DFT results

compound; space group; method; bulk modulus B_0 [GPa]
BaMg2Cu2; I4/mmm; HSE12s; 33
MgGa2GeN4; I-42m; PBEsol; 173
Li2ZnSc2Se4S; Cm; PBEsol; 38
Si2SeS3; P2_1; MACE-MPA-0+D3(BJ) (machine-learned potential); 17
Sr3InO; Pm-3m; PBEsol; 43
Be4Si3CN8; C2; PET-MAD-S 1.6 (machine-learned potential); 241
SrNiCu2; R3m; PBEsol; 69
SrNbP2O8; C2/m; PBEsol; 67
Zr4AgZn; P4/mmm; PBEsol; 110
NaCuC2; P4/mmm; PET-MAD-S 1.6 (machine-learned potential); 46
Ga2Al5As7; R3m; PET-OMat-S+D3(BJ) (machine-learned potential); 71
Na2CdZn3AlGaTe8; P1; r²SCAN; 37